{"compound": "hydroxylated hexagonal La2O3(0001) with a surface OH concentration of 10.0 × 10¹⁴ cm⁻²", "system": "surface O atom (bonded to 2 H and 2 La; donating an H bond to O; 0.2 Å above the adsorbate-free surface's top heavy atom) beside reacted B2H6 (rearranged), adsorbate coverage of 0.83 per nm²", "method": "r²SCAN ΔSCF on r²SCAN+rVV10 geometries", "remark": "its lab check passed, but had no case like this; one of several forms of this termination; the surface is metastable, as it has a lower form; other products may be lower; a little less sure, as it converged slowly", "O 1s binding energy (referenced to the vacuum level of the adsorbate-free surface, calibrated to one measured line) [eV]": 536.39}
{"compound": "α-quartz SiO2(0001) with a geminal silanol density of 9.7 nm⁻²", "system": "etch step (*O)2SiF2 + HCl(g) + NH3(g) → (*O)SiClF2 + *OH + NH3(g) (HCl breaking the Si-O back bond, with NH3 as the proton's relay), 1.44 nm² surface cell", "method": "r²SCAN+rVV10", "remark": "the saddle covers only a later part of the step", "ZPE correction to the transition-state energy relative to the separated reactants [eV]": 0.22}
{"compound": "V_In–H complex near the a-HfO2/a-In2O3 interface", "system": "0.8 Å into the a-In2O3 from interface 1", "method": "HISS", "remark": "one site in one model; a metastable level in HSE06; the glass itself may hold the carrier; involves a charge at which the stack's own anions bond to each other; the same calculation in HSE06 missed its lab check", "thermodynamic transition level ε(+2/+1) relative to the valence band maximum of amorphous In2O3 [eV]": 2.31}
{"compound": "the reaction Ru(CH3)Cp(CO)2* → Ru(CH2)Cp(CO)2* + H* on Ru(0001) precovered with 6.3 CH3 per nm²", "system": "1.59 nm² cell", "method": "r²SCAN+rVV10//rev-vdW-DF2", "remark": "the same calculation in rev-vdW-DF2 missed its lab check on clean surfaces' barriers; the barrier may be too high, as the path starts above the reactants' lowest state; the layer rearranges into a higher form than its reference, and a lower one may exist; the search may have missed a lower arrangement of the layer", "transition-state destabilization relative to the clean surface, both energies referenced to the gas (positive = less stable) [eV]": 2.17}
{"compound": "bare TiN(100) surface", "system": "Cl atom (bonded to Sn, and to Ti of the surface; one of 4 alike) of intact adsorbed SnCl4, adsorbate coverage of 0.86 per nm²", "method": "PBEsol ΔSCF on r²SCAN+rVV10 geometries", "remark": "its lab check passed, but had no case like this", "Cl 2p3/2 binding energy (referenced to the Fermi level, calibrated to one measured line) [eV]": 198.86}
{"compound": "Co dissolved interstitially in a-SiCN:H with 21% H", "system": "defect charge +3, EF at mid-gap, mean over cells (lowest-energy site in each)", "method": "r²SCAN+rVV10 on r²SCAN geometries", "remark": "not checked against measurements; the glass is a bond-switching model; the guest binds to a flaw of the glass in some cells; the glass settled further in some cells", "incorporation energy with respect to bulk Co [eV]": 4.37, "solution energy relative to a free Co atom [eV]": -0.52}
{"compound": "a-InZnO (In:Zn = 2:1)", "system": "In atom (bonded to 5 O at 2.05 to 2.22 Å), defect-free, melt-quenched sample 8", "method": "r²SCAN with semicore states", "remark": "such values missed their lab check, which had only other elements; a learned potential made the glass", "¹¹⁵In nuclear quadrupole coupling constant (C_Q) [MHz]": 270}
{"compound": "Si (silicon)", "system": "substitutional Se paired with substitutional Bi, charge +1, atom: Bi with 3 Si at 2.63 Å and 1 Se at 3.21 Å, part of the defect", "method": "HSE06 ΔSCF on r²SCAN geometries", "remark": "such values missed their lab check, which had only other elements; one k-point can split like atoms by about 0.3 eV; the frozen core may make Bi's shifts too large", "Bi 4f core-level binding energy shift relative to substitutional Bi on the Si site in charge state +1 [eV]": -0.77}
{"compound": "ferroelectric orthorhombic hafnia", "system": "Hf-site Sc paired with O-site C, most stable geometry for each charge state", "method": "r²SCAN", "remark": "the supercell may bias an open shell's anisotropy; not checked against measurements", "gradient of formation energy against tensile biaxial strain, (001) plane, charge +2, p-type limit (EF at VBM) [meV/%]": -104, "formation energy strain slope, uniaxial tension ∥ [100], q = +2, EF − E_VBM = 0 [meV/%]": -17}
{"compound": "a-GaZnO (Ga:Zn = 1:5)", "system": "Zn atom (with a share of the trapped electrons; neighbours O at 1.97, 2.12 and 2.18 Å; nearest metal Zn at 2.46 Å; 1.78 Å from the defect) at an O vacancy holding one H (charge -1; as H on metal; the missing O was bonded to 4 Zn; nearest metals Zn at 1.6 Å, Zn at 1.8 Å, Zn at 2.1 Å, Zn at 2.3 Å and Zn at 3.1 Å)", "method": "HSE06 on r²SCAN geometries", "remark": "such values missed their lab check; a learned potential made the glass; it may ionize in a larger cell; metals trap two of the electrons, and in HSE06 such forms are almost never as stable as charge +1", "⁶⁷Zn NQCC (C_Q) [MHz]": -30.5, "ηQ": 0.41}
{"compound": "CoH(PF3)4 on Co/Si-terminated CoSi(100) with 6.4 preadsorbed Cl atoms/nm²", "system": "surface cell area 1.56 nm²", "method": "rev-vdW-DF2", "d_max(Co-P) within the adsorbate [angstrom]": 2.07, "d_max(F-P) within the adsorbate [angstrom]": 1.58, "d(Co–H) in the adsorbate [angstrom]": 1.49}
{"compound": "GaN(10-10) facet whose top Ga atoms each carry one NH2 and whose top N atoms each carry one H", "system": "etch step *Ga + *NH + HF(g) + H2O(g) → *Ga-F + *NH-H + H2O(g) (HF splitting its H-F bond over Ga and NH, with H2O as the proton's relay), 0.99 nm² surface cell", "method": "transition-state theory on HSE06-D3(BJ)//r²SCAN+rVV10", "remark": "not checked against measurements; a lower path may exist; the products lie above the transition state", "log10 of the rate constant in s⁻¹ for reaction from the adsorbed state at 25 °C": -32.9, "log10 of the rate constant in s⁻¹ for reaction from the adsorbed state at 250 °C": -13.0, "log10 of the rate constant in s⁻¹ for reaction from the adsorbed state at 600 °C": -2.4}